First-principles data

At the r²SCAN level, a nickel vacancy (VNi) in CaF2-type NiSi2 (remark: not checked against measurements) shows an isotropic principal value of the elastic dipole (positive if it expands the crystal) of -5.6 eV.
According to HSE06, a substitutional aluminum dopant (AlSi) in diamond cubic Si (space group Fd-3m) (lowest-energy configuration for each charge state) has an isotropic principal value of the elastic dipole (positive if it expands the crystal) (charge -1, Fermi level at the valence band top) of 3.3 eV.
According to r²SCAN, a silicon substitutional on aluminum (SiAl) in B2 RuAl (space group Pm-3m) (remark: not checked against measurements) has an isotropic principal value of the elastic dipole (positive if it expands the crystal) of -3.2 eV.
According to RPBE, a substitutional antimony dopant (SbW) in W (space group Im-3m) (remark: the same calculation in PBEsol missed its lab check) has an isotropic principal value of the elastic dipole (positive if it expands the crystal) of 7.0 eV.
At the r²SCAN level, a tungsten substitutional on silicon (WSi) in 3C-SiC (space group F-43m) (lowest-energy configuration for each charge state) (remark: not checked against measurements) shows an isotropic principal value of the elastic dipole (positive if it expands the crystal) (charge 0) of 11.3 eV.
According to RPBE, a fluorine substitutional on nitrogen (FN) in rock-salt ZrN (space group Fm-3m) (remark: not checked against measurements) has an isotropic principal value of the elastic dipole (positive if it expands the crystal) of 7.5 eV.
According to HSE06, a cobalt substitutional on gallium (CoGa) in zinc-blende GaAs (space group F-43m) (lowest-energy configuration for each charge state) has an isotropic principal value of the elastic dipole (positive if it expands the crystal) (charge -1, Fermi level at the valence band top) of -1.0 eV.
According to PBEsol, Ti on Sc's site in L12 Al3Sc (space group Pm-3m) (remark: not checked against measurements) has an isotropic principal value of the elastic dipole (positive if it expands the crystal) of -3.8 eV.
According to r²SCAN, a substitutional cadmium dopant (CdAg) in face-centered cubic Ag (remark: the same calculation in PBEsol missed its lab check) has an isotropic principal value of the elastic dipole (positive if it expands the crystal) of 1.6 eV.
According to RPBE, a substitutional chromium dopant (CrIr) in fcc Ir (space group Fm-3m) (remark: the same calculation in PBEsol missed its lab check) has an isotropic principal value of the elastic dipole (positive if it expands the crystal) of -4.5 eV.
At the HSE06 level, helium at an interstitial site (He_{i}) in diamond (C) (in the most stable geometry along its diffusion pathway) (remark: the same calculation in r2SCAN missed its lab check) shows an isotropic principal value of the elastic dipole (positive if it expands the crystal) (charge 0) of 12.0 eV.
According to RPBE, a vacancy (VRh) in fcc Rh (in the most stable geometry along its diffusion pathway) (remark: the same calculation in PBEsol missed its lab check) has an isotropic principal value of the elastic dipole (positive if it expands the crystal) of -7.3 eV.